DFT results

Q: What does r2SCAN give for MnFe₆ (#12) (+1% uniaxial strain parallel to [010]) (remark: not the ground state; doubtful: it relaxed to a cell whose proportions differ from the given one's by over 8%)?
A: The computed E_g is 0.00 eV.

Task: estimate the HSE06+D3 result for AuFeFBr3 (P1).
Answer: computed E_g 2.21 eV

Task: estimate the DD-RSH-CAM result for C₁₄H₁₆Cl₂N₂O₆ (#2).
Answer: computed E_g 4.30 eV

Q: What does HSE03 give for Mg₂RhAl₃ (#166) (5 GPa)?
A: The computed E_g is 0.00 eV.

Q: What does TASK give for CuGa₄AlTe₈ (#111) (+1.5% uniaxial strain parallel to [001])?
A: The computed E_g is 0.88 eV.

Task: estimate the HSE06 result for Pt₇NiGe₄ (#12).
Answer: computed E_g 0.00 eV

Task: estimate the r2SCAN+rVV10 result for orthorhombic chromium monoboride (under +4.5% shear between [001] and [100]).
Answer: computed E_g 0.00 eV
Experiment gives unstrained CrB (orthorhombic, Bf type, Cmcm) a band gap of 0 eV (metallic, no gap).

Task: estimate the PBEsol result for Ti4CrN4 (I4/m) (+2.4% biaxial strain in the (001) plane).
Answer: computed E_g 0.00 eV